First-principles data

According to LAK + defect scattering theory, Zn<sub>W</sub> in cubic W [#229] (remark: spin-orbit coupling would change it) has a dilute-limit defect resistivity per at.% of 14.6 μΩ cm per at.%. According to r2SCAN molecular dynamics, a primary N recoil in Si<sub>3</sub>N<sub>4</sub> (β-Si3N4 structure, on a threefold axis, bonded to 3 Si, 182-atom cell at 0 K, kicked along [-0.73 0.22 0.51 1], 40° from pointing at a bonded neighbour, on a line that passes 0.4 Å from the Si atom 4.3 Å ahead, one trajectory after a recoil of 15.7 eV) has a potential energy increase ΔU with respect to the ideal lattice after 25.98 fs of 11.67 eV, a potential energy increase ΔU with respect to the ideal lattice after 40.13 fs of 12.92 eV, a potential energy increase ΔU with respect to the ideal lattice after 59.14 fs of 12.90 eV, a potential energy increase ΔU with respect to the ideal lattice after 88.28 fs of 11.74 eV, a potential energy increase ΔU with respect to the ideal lattice after 129.88 fs of 10.61 eV and a potential energy increase ΔU with respect to the ideal lattice after 196.11 fs of 10.01 eV. At the r2SCAN level, N<sub>O</sub> in monoclinic InGaZnO<sub>4</sub> (indium gallium zinc oxide) [#10] (Ga and Zn ordered in rows, charge +4, C1 symmetry, local vibrational mode: the 3rd highest of 3 found about its light atoms, mostly of atoms other than the defect's N) (remark: its lab check passed, but had no case like this; further local modes may be missing) shows a change in harmonic vibrational frequency on ¹⁵N labelling of the ¹⁴N atom of the defect of -1.5 cm^-1. According to CCSD(T)//PBE0-D3(BJ), the gas-phase reaction [Ag(NEtMe)]2 → 2 Ag(NEtMe) (remark: not checked against measurements) has a ΔH<sub>diss</sub> at 298 K of 207.4 kJ/mol. At the ωB97M-V//ωB97X-D3(BJ) level, the dissociative (e,2e) ionization of gas-phase GaCl<sub>3</sub>(AsH<sub>3</sub>) to AsH<sub>3</sub>⁺ and neutral GaCl<sub>3</sub> (remark: not checked against measurements) shows a thermodynamic threshold energy at 0 K of 10.22 eV. At the HSE06 on r2SCAN geometries level, a Ga atom (bonded to 4 O; to 5 O without the defect; 3.63 Å from the defect) at an O vacancy holding two H (charge 0; as two H on metals; the missing O was bonded to 1 Ga and 3 Zn; nearest metals Zn at 2.0 Å, Zn at 2.1 Å, Ga at 2.6 Å, Zn at 2.8 Å and Zn at 3.3 Å) in a-InGaZnO (In:Ga:Zn = 1:3:6) (remark: such values missed their lab check; a learned potential made the glass; the sign means little, as η is near 1) shows a C_Q(⁷¹Ga) of 10.2 MHz. According to HSE06-D3(BJ)//r2SCAN+rVV10 with a ωB97M-V cluster correction, the etch step (*O)SiF3 + HBr(g) → *OH + SiBrF3(g) (HBr breaking the last Si-O back bond; once the site has reacted with 2 HF) on amorphous SiO<sub>2</sub> with a surface OH concentration of 4.1 × 10¹⁴ cm⁻² (at the Si that starts bonded to F at 1.56, F at 1.57, F at 1.57 and O at 1.60 Å, whose 1.60 Å bond breaks, 1.45 nm² cell) (remark: not checked against measurements; a better way to the gas may need less; one patch of a glass that a learned potential made; one site of one small amorphous model; the surface is metastable, as it has a lower form) has a desorption energy E<sub>des</sub> of the volatile product of 0.44 eV. At the r2SCAN+rVV10 level, one H2 molecule in amorphous AlN (at one cell's lowest site, centred 2.36 Å from the nearest atom of the undisturbed glass, closest contact H to N 2.20 Å, at rest) (remark: a learned potential made the glass; for the intact gas, which may also react with the glass) shows a molecular Bader charge of -0.09 e, a molecular bond length of 0.752 Å, a displacement of the most displaced atom of the amorphous host of 0.08 Å and a distortion energy of the glass matrix of 0.04 eV. At the HSE06 on r2SCAN+rVV10 geometries level, a free-standing ZrO<sub>2</sub> slab (parent phase: monoclinic P21/c, orientation: (001), cation layers: 6) (with 1 NH3 taken up on each face per 27 Å² cell) (remark: this method missed its lab check; sensitive to the arrangement of H; the k-mesh can miss a band edge) shows a bulk-referenced ionization potential (average of the two surfaces) of 7.22 eV. At the r2SCAN-D4//ωB97X-D3(BJ) level, gaseous MoCp(CO)⁻ (quintet, anion of: carbonyl(cyclopentadienyl)molybdenum) (remark: a ground state's spin is unsure) shows a ΔE<sub>elec</sub>(triplet − quintet) of 0.03 eV. At the r2SCAN+rVV10//rev-vdW-DF2 level, HCO on the Al-terminated (001) surface of θ-phase CuAl<sub>2</sub> (remark: the same calculation in rev-vdW-DF2 missed its lab check) shows a formation energy taking CH<sub>4</sub>(g), H<sub>2</sub>O(g) and H<sub>2</sub>(g) as reference states of 0.71 eV. According to a collision-limit estimate on PBE0-D3(BJ), the gas-phase reaction GaMe2I → GaMe2 + I (remark: not checked against measurements) has a log10 k<sub>∞</sub> (s⁻¹), upper bound, 200 °C of -19.8, a log10 k<sub>∞</sub> (s⁻¹), upper bound, 300 °C of -13.5 and a log10 k<sub>∞</sub> (s⁻¹), upper bound, 400 °C of -9.0. According to RPBE//rev-vdW-DF2, atomic F on F-precovered Ir(211) (14.6 F/nm²) (1.09 nm² cell) (remark: the same calculation in rev-vdW-DF2 missed its lab check on clean surfaces; the layer rearranges into a higher form than its reference, and a lower one may exist; the layer has a lower arrangement that the search missed) has an energy of adsorption (negative = exothermic) of -2.01 eV and a weakening of adsorption relative to the clean surface (positive if weaker) of 1.77 eV. At the HSE06-D3(BJ)//r2SCAN+rVV10 level, the reaction O-H* + SiMe3(NMe2) → O-SiMe3* + HNMe2 (first ligand exchange) on amorphous HfO2 with 6.7 OH per nm² (1.19 nm² cell) (remark: not checked against measurements; one patch of a glass that a learned potential made) shows an E<sub>ads</sub> before reaction (negative = bound) of -1.25 eV, an E<sub>rxn</sub> (separated products vs. separated reactants) of -0.88 eV, a reaction energy from separated reactants to separated products, best site found of -1.08 eV, a ΔE<sub>rxn</sub> from the separated reactants to the adsorbed products, prior to desorption of -1.58 eV and an energy of desorption of the gaseous product of 0.70 eV. According to RPBE//rev-vdW-DF2, nickel (111) substrate carrying an adsorbed layer of atomic hydrogen (0.85 nm² cell) (remark: not checked against measurements) has an adsorbate formation energy averaged over the layer, 1.2 nm⁻², with the chemical potential set by H<sub>2</sub>(g) of -0.38 eV, an adsorbate formation energy averaged over the layer, 4.7 nm⁻², with the chemical potential set by H<sub>2</sub>(g) of -0.40 eV, an adsorbate formation energy averaged over the layer, 7.1 nm⁻², with the chemical potential set by H<sub>2</sub>(g) of -0.41 eV, an adsorbate formation energy averaged over the layer, 9.4 nm⁻², with the chemical potential set by H<sub>2</sub>(g) of -0.40 eV, an adsorbate formation energy averaged over the layer, 11.8 nm⁻², with the chemical potential set by H<sub>2</sub>(g) of -0.39 eV and an adsorbate formation energy averaged over the layer, 14.2 nm⁻², with the chemical potential set by H<sub>2</sub>(g) of -0.38 eV. According to RPBE//rev-vdW-DF2, SiClF<sub>2</sub>(ads) → SiClF(ads) + F(ads) on CoSi(100) with mixed Co/Si termination (remark: no saddle was found on the path; the top lies below the separated reactants or products) has an E<sub>a</sub> along the proposed path (from the adsorbed reactant) of 0.41 eV. According to LAK, F occupying one O lattice site in an orthorhombic-phase Hf<sub>0.5</sub>Zr<sub>0.5</sub>O<sub>2</sub> stack with W(001) contacts on both sides (2.1 Å from the electrode's outer plane at interface 1, at a site bonded to 2 Hf + 1 W, 7.5×10¹³ per cm²) (remark: one site in one model; only its sign was checked against measurements) has a change in the barrier to electrons at the gate electrode (positive when the effective work function goes up) of -0.07 eV. According to HSE06, C<sub>O</sub> in hexagonal La<sub>2</sub>O<sub>3</sub> (charge -1, spin 1/2, on the O site with 6 La at a mean 2.73 Å, about D3d symmetry, nucleus: O with 4 La at 2.35 to 2.43 Å, 5.07 Å from the atom with the most spin, mean of 6 alike) has a ¹⁷O HFC principal value A<sub>ii</sub> (lowest in magnitude) of -2.13 MHz, a ¹⁷O principal hyperfine coupling constant (middle by magnitude) of -2.15 MHz, a largest-magnitude principal value of the ¹⁷O hyperfine tensor of -4.84 MHz and a core spin-polarisation contribution to A<sub>iso</sub>(¹⁷O) of 0.65 MHz. According to ωB97M-V//r2SCAN+rVV10, SiMe4 adsorbed on Si(100)-(2×1), with one OH and one H on each dimer, and every OH on the same side of the row (coverage 0.85 per nm², intact) (remark: not checked against measurements) has an adsorption energy, defined as E(adsorbate/surface) − E(surface) − E(free adsorbate) of -0.43 eV. At the PBE0-D3(BJ)//ωB97X-D3(BJ) level, the gas-phase protolysis Pt(MeCp)(CH3)3 + HN(CH3)2 → Pt(N(CH3)2)(MeCp)(CH3)2 + CH4 (remark: the same calculation in ωB97M-V missed its lab check on activation energies) shows an enthalpy of activation at 298 K (singlet pathway, from separated reactants) of 164.0 kJ/mol. According to CCSD(T)//ωB97X-D3(BJ), the gas-phase dissociative electron attachment e⁻ + Sn(SiH3)4 → Sn(SiH3)3⁻ + SiH3 (remark: not checked against measurements) has a thermodynamic threshold energy at 0 K of 0.13 eV. According to rev-vdW-DF2, an ordered monolayer of the silanetriol C11H26O3Si (O-H* + R-Si(OH)3 → O-Si(OH)2R* + H2O, R = undecyl) on hydroxyl-terminated α-Al<sub>2</sub>O<sub>3</sub>(0001) (bridging OH, 15.3 nm⁻²) (remark: this kind of calculation missed its lab check; the silanes aren't cross-linked) has a surface coverage giving the lowest energy per molecule, out of 3.41 and 5.11 of 3.41 molecules/nm². According to r2SCAN+rVV10, t-phase Hf<sub>0.5</sub>Zr<sub>0.5</sub>O<sub>2</sub> (P42/nmc) with 3.12% Sr (cation-site basis) and 1.56% compensating O vacancies (O-site basis) (clamped to the polar phase's (111) plane at -3% biaxial strain, in its own lowest orientation, one quasi-random Zr16Hf15SrO63 cell) (remark: not checked against measurements; the tetragonal cell is distorted, and is tetragonal only on average) has a ⟨ε<sub>∞</sub>⟩ of 4.75. At the HSE06 (relaxed in HSE06) level, a substitutional nitrogen impurity (N_O) in amorphous In-Ga-Zn-O of composition In:Ga:Zn = 4:2:3 (at an O site originally bonded to Ga at 1.89 Å, Ga at 1.92 Å, In at 2.29 Å, In at 2.30 Å) (remark: a learned potential made the glass; not checked against measurements, and a related check on crystals missed; one site in one model) shows a correlation energy U of -0.39 eV. According to r2SCAN, an extra N atom in amorphous TaN (mean over cells) (remark: not checked against measurements; exchange with the host's own atoms wasn't searched, and may be easier; a learned potential made the glass) has a zero-point correction to the activation energy of permeation (from N2 gas) of 0.00 eV. At the harmonic transition-state theory on r2SCAN+rVV10//rev-vdW-DF2 level, the reaction Al(C2H5)2(CH3)* → Al(C2H5)2* + CH3* on Al-terminated Al3Ta(110) (remark: the same calculation in rev-vdW-DF2 missed its lab check on barriers; no saddle, as the path falls straight to the products) shows a log₁₀ of the forward rate constant k<sub>f</sub> (s⁻¹) at 200 °C of 11.6, a log₁₀ of the forward rate constant k<sub>f</sub> (s⁻¹) at 300 °C of 12.3, a log₁₀ of the forward rate constant k<sub>f</sub> (s⁻¹) at 400 °C of 12.5, a log10 of the reverse rate constant in s⁻¹ at 300 °C, per site at unit coverages of 13.1 and a reactive sticking coefficient at 300 °C (log10) of 0.0. According to DD-RSH-CAM, interstitial Ar in rutile TiO2 [P42/mnm] (remark: the carriers may be the host's own; a lower state may be missing; the guest may have taken a host atom's site; this method missed its lab check) has a trap level E<sub>t</sub> − E<sub>v</sub> (+2/0) of 2.26 eV and a trap depth E<sub>c</sub> − E<sub>t</sub> (+2/0) of 1.81 eV. At the PBE0-D3(BJ)/SMD//B3LYP-D4 level, the aqueous cleavage of the Si-N bond of Si(NH2)3-NH2 (a cluster model of silicon nitride) by OH⁻ with N(CH3)4⁺ (3 further explicit waters, etchant at 1 mol/L, its parts already together, associative path) (remark: this method missed its lab check) shows a relative Gibbs energy of the pre-reactive complex (25 °C, separated reactants as zero) of 19.8 kJ/mol, an activation free energy from the separated reactants to the first transition state (Si–O bond formation) at 25 °C of 68.1 kJ/mol, a free-energy difference at 25 °C (first intermediate, an adduct, minus separated reactants) of 42.5 kJ/mol, a relative free energy at 25 °C of the adduct formed as the second intermediate, with the sum of the isolated reactants set to zero of 17.5 kJ/mol, a G<sub>rel</sub> of the 3rd TS (Si-N bond-breaking step, T = 25 °C, zero at isolated reactants) of 18.4 kJ/mol and a ΔG<sub>PC</sub> relative to isolated reactants (T = 25 °C) of -39.6 kJ/mol. At the scalar-relativistic r2SCAN level, an isolated pair of neutral Mg and Cl atoms (lowest electronic state found, spin-unrestricted) shows a net number of unpaired spins at a separation of 0.4 Å of 3, a net number of unpaired spins at a separation of 0.45 Å of 1, a net number of unpaired spins at a separation of 0.5 Å of 1, a net number of unpaired spins at a separation of 0.6 Å of 1, a net number of unpaired spins at a separation of 0.7 Å of 1 and a net number of unpaired spins at a separation of 0.8 Å of 1. According to PBEsol, C diffusion along the Σ5 (001) twist grain boundary in fcc Rh (remark: the same calculation in r2SCAN missed its lab check; may depend on the cell's width) has an E<sub>m</sub> of interstitial C along [-130] of 1.15 eV. According to r2SCAN on r2SCAN+rVV10 geometries, an O atom (in C5MoO5; bonded to C; one of 2 alike) of the adsorbed product of the step Mo(CO)6 → Mo(CO)5* + CO* on bare Mo(110) (coverage 0.89 per nm²) (remark: the product may have lower forms) has an atoms-in-molecules (AIM) charge on O in the ground state of -1.14 e, a Q<sub>Bader</sub> of O (final state, incl. core-hole charge) of -0.73 e, a gain in QTAIM electron population of the adsorbate due to the core hole (exaggerates the charge transfer) of 0.92 and an initial-state ΔBE(O 1s) range across like atoms (max − min) of 0.10 eV. According to CCSD(T)//ωB97X-D3(BJ), dissociative electron capture by gaseous Si(O)HBr to give SiOBr⁻ and atomic hydrogen (remark: not checked against measurements) has a thermodynamic threshold energy at 0 K of 0.20 eV.